Computed values

Crystal & System & Method & Remark & C-H distance in the transition state (breaking bond) [Å] & Magnitude of the transition state's imaginary frequency (rigid slab) [cm-1] & Net Bader charge on the adsorbate in the transition state [e] & Zero-point correction to the forward barrier [eV] \\
\hline
the reaction CH3CHCHC(CH3)O* → CH3CCHC(CH3)O* + H* on Al/Cu-terminated η2-CuAl(001) (axes b < c < a) & - & rev-vdW-DF2 & - & 1.85 & 594 & -1.69 & -0.17 \\
CH$_4$* → CH$_3$* + H* step on an Mo(321) surface pre-dosed with 7.2 CH$_3$ per nm² & cell cross-section 1.11 nm^2 & rev-vdW-DF2 & the search may have missed a lower arrangement of the layer & 1.43 & 943 & -0.33 & -0.11 \\
elementary step CH$_3$CH$_2$OH* → CH$_2$CH$_2$OH* + H* on Cl-covered Ir(111) with 7.8 preadsorbed Cl atoms per nm² & cell cross-section 1.03 nm^2 & rev-vdW-DF2 & the barrier may be too high, as the path starts above the reactants' lowest state; the search may have missed a lower arrangement of the layer & 1.51 & 770 & 0.23 & -0.10 \\